Simulation summary

Formula	Space group	Theory	Result
ordered In$_{0.5}$Al$_{0.5}$	P2$_{1}$/m, monoclinic	r²SCAN	imaginary part of the interband dielectric function at 0.5 eV 116; imaginary part of the interband dielectric function at 0.75 eV 77; imaginary part of the interband dielectric function at 1 eV 61; imaginary part of the interband dielectric function at 1.25 eV 74; imaginary part of the interband dielectric function at 1.5 eV 39; imaginary part of the interband dielectric function at 2 eV 18
Hf6RuAl2	P-62m	r²SCAN	imaginary part of the interband dielectric function at 3 eV 17; imaginary part of the interband dielectric function at 5 eV 9.8
Au2 Fe1 Ni1	P4mm, tetragonal	r²SCAN	imaginary part of the interband dielectric function at 3 eV 9.8; imaginary part of the interband dielectric function at 5 eV 6.2
C2 O1 S3 Y6	C2/m, monoclinic	r²SCAN	imaginary part of the interband dielectric function at 0.5 eV 5.1; imaginary part of the interband dielectric function at 0.75 eV 1.5; imaginary part of the interband dielectric function at 1 eV 1.8; imaginary part of the interband dielectric function at 1.25 eV 1.6; imaginary part of the interband dielectric function at 1.5 eV 1.7; imaginary part of the interband dielectric function at 2 eV 2.3